Task: estimate the r2SCAN result for the F-H pair (F_i–H_i) in monoclinic hafnium dioxide (overall spin moment 1 μB when the defect charge is -1, 0 μB when it is -2, metastable arrangement when it is -2) (remark: one charge is never the lowest (negative U); the pair isn't bound at some charges; one charge would lose its carrier to a band; the host also self-traps holes; such values missed their lab check).
Answer: full width at half maximum of the emission band at 0 K for hole capture at charge -2 0.43 eV